DFT results

Task: estimate the r2SCAN+rVV10 result for the band of the rock of CH2 bonded to C and Si (mixed with the rock of CH3 bonded to C; one mode per cell) at the reacting site after the step N-H* + Si(nPr)Cl3 → N-Si(nPr)Cl2* + HCl on β-Si3N4(0001) with 6.0 NH2 and 6.0 NH per nm² (1.5 nm² cell) (remark: not checked against measurements; the product may have lower forms).
Answer: infrared intensity (per cell, field normal to the surface) 0.1 km/mol

Task: estimate the GGA-PBEsol result for the band of the O-H stretch of hydrogen-bonded OH bonded to Si (the lower in wavenumber of 2 such; one mode per cell) at the reacting site after the step O-H* + RuCpEt(CO)2 → O-Ru(C5H5)(CO)2* + C2H6 on α-cristobalite SiO2(101) surface with 4.9 single silanol groups per nm² (1.6 nm² cell) (remark: not checked against measurements; the product may have lower forms).
Answer: infrared intensity (per cell, field normal to the surface) 35 km/mol

Task: estimate the rev-vdW-DF2 result for the band of the O-H stretch of weakly hydrogen-bonded OH bonded to Zr (one mode per cell) at the reacting site after the step O-HfCl3* + H2O → O-HfCl2(OH)* + HCl (earlier: HfCl4 binds at O-H and loses Cl as HCl) on hydroxylated m-ZrO2(-111) surface at a bridging OH coverage of 4.5 nm⁻² (1.3 nm² cell) (remark: not checked against measurements; the product may have lower forms).
Answer: infrared intensity (per cell, field normal to the surface) 16 km/mol

Task: estimate the GGA-PBEsol result for the band of the Hf-N stretch of N bonded to two C and Hf (mixed with the rock of CH3 bonded to N; symmetric N-C stretch of CH3 bonded to N; 2 modes per cell) at the reacting site after the step Si-H* + HfCp(NMe2)3 → Si-Hf(C5H5)(NMe2)2* + HNMe2 on Si(100)-(2×1):H with one H bonded to each Si of every dimer (1.2 nm² cell) (remark: not checked against measurements; the product may have lower forms).
Answer: infrared intensity (per cell, field normal to the surface) 0.7 km/mol

Q: What does r2SCAN+rVV10 give for the band of the O-H stretch of OH bonded to two Hf (one mode per cell) at the reacting site after the step O-H* + MoO2Cl2 → O-MoO2Cl* + HCl on amorphous HfO2 surface model (OH coverage = 6.7 nm⁻²) (1.2 nm² cell) (remark: not checked against measurements; one small patch, and a learned potential made the glass; the product may have lower forms)?
A: The infrared intensity (per cell, field normal to the surface) is 24 km/mol.

Task: estimate the GGA-PBEsol result for the band of the antisymmetric Al-N stretch of N bonded to two Al and two C (mixed with the skeletal bend at N bonded to two Al and two C; one mode per cell) at the reacting site before the step SiMe3* → SiMe2* + Me* (earlier: SiMe3(NMe2) dissociates at its bond to NMe2) on pristine Al(111) (1.1 nm² cell) (remark: not checked against measurements).
Answer: infrared intensity (per cell, field normal to the surface) 0.5 km/mol

Q: What does GGA-PBEsol give for the band of the N-N stretch of NH2 bonded to N and Rh (mixed with the wag of NH2 bonded to N and Rh; one mode per cell) at the reacting site after the step N2H4 → NHNH2* + H* (N2H4 dissociates at a bond to H) on pristine Rh(111) (1.0 nm² cell) (remark: not checked against measurements; the product may have lower forms)?
A: The infrared intensity (per cell, field normal to the surface) is 8.1 km/mol.

Task: estimate the rev-vdW-DF2 result for the band of the Al-O stretch of OH bonded to two Al (4 modes per cell) at the reacting site after the step O-H* + MoOCl4 → O-MoOCl3* + HCl on hydroxylated α-Al2O3(0001) surface with 15.3 bridging OH groups per nm² (1.4 nm² cell) (remark: not checked against measurements; the product may have lower forms; less sure, as it couples to atoms that were held).
Answer: infrared intensity (per cell, field normal to the surface) 4.9 km/mol

Task: estimate the rev-vdW-DF2 result for the band of the bend of OH bonded to Ga and In (the higher in wavenumber of 2 such; one mode per cell) at the reacting site before the step O-SiH2(NHtBu)* + H2O → O-SiH2(OH)* + tBuNH2 (earlier: SiH2(NHtBu)2 binds at O-H and loses NHtBu as tBuNH2) on amorphous InGaZnO4 surface model (OH coverage = 6.9 nm⁻²) (1.2 nm² cell) (remark: not checked against measurements; one small patch, and a learned potential made the glass).
Answer: infrared intensity (per cell, field normal to the surface) 7.4 km/mol

Q: What does r2SCAN+rVV10 give for the band of the bend of CH bonded to two C and Pt (mixed with the C-C stretch of CH bonded to two C and Pt; antisymmetric deformation of CH3 bonded to Pt; the highest in wavenumber of 5 such; one mode per cell) at the reacting site after the step Pt(MeCp)Me3 → C9H15Pt* + H* (Pt(MeCp)Me3 dissociates at a C-H bond of the ring's methyl) on (2×2)-O/Ru(0001), 0.25 ML in hcp hollow sites (1.0 nm² cell) (remark: not checked against measurements; the product may have lower forms)?
A: The infrared intensity (per cell, field normal to the surface) is 6.4 km/mol.

Task: estimate the GGA-PBEsol result for the band of the antisymmetric Ir-O stretch of O bonded to two Ir and Ru (one mode per cell) at the reacting site after the step RuCp2 → Ru(C5H5)* + C5H5* on Ir(111), with a quarter layer of O in fcc hollows (2×2) (1.0 nm² cell) (remark: not checked against measurements; the product may have lower forms).
Answer: infrared intensity (per cell, field normal to the surface) 0.0 km/mol

Task: estimate the GGA-PBEsol result for the band of the bend of OH bonded to three Mg (mixed with the bend of OH bonded to Hf and three Mg; the 4th highest in wavenumber of 4 such; 6 modes per cell) at the reacting site after the step O-H* + Hf(NMe2)4 → O-Hf(NMe2)3* + HNMe2 on MgO(111) covered with bridging OH at 13.1 per square nanometre (0.9 nm² cell) (remark: not checked against measurements; the product may have lower forms; less sure, as it couples to atoms that were held).
Answer: infrared intensity (per cell, field normal to the surface) 24 km/mol

Task: estimate the GGA-PBEsol result for the band of the Al-C stretch of CH3 bonded to Al (one mode per cell) at the reacting site after the step AlHMe2 → AlMe2* + H* on bare Mo(110) (1.1 nm² cell) (remark: not checked against measurements; the product may have lower forms).
Answer: infrared intensity (per cell, field normal to the surface) 12 km/mol